Computed values

When Al3BN3P [P3m1, no. 156] is calculated with PBEsol+D3, the calculated band gap is 1.45 eV. When PdWHf2 [P4/mmm, no. 123] (under uniaxial strain of +3% in the [110] direction) is calculated with DFT-r2SCAN, the density of states within about 0.2 eV of the Fermi level is 0.670 states/eV per atom, the mean Fermi velocity is 4.446 10⁵ m/s, the energy relative to the unstrained cell is 9.136 meV/atom and the uniaxial stress, positive in tension is 5.277 GPa.